Simulation summary

We ran DD-r2SCANH with spin-orbit coupling on CuGaI2Br2 (space group P-4) and found that its theoretical band-gap energy is 3.78 eV.